With DFT-PBEsol, we obtain for TaMoCo6 [P-6m2] an enthalpy of formation of -0.19 eV per atom.
With DFT (LDA), we obtain for HfSi2C3 [Cmc21] (remark: doubtful: it includes the strain energy of another functional's geometry) an enthalpy of formation of -0.20 eV per atom.